Calculated properties

Formula; Symmetry; Case; Functional; Surface energy relative to the bulk and H2 molecules [J/m²]
SnGe2; C2/m; (001) surface, 8.2 Å film, hydrogen-capped; PBEsol; 0.344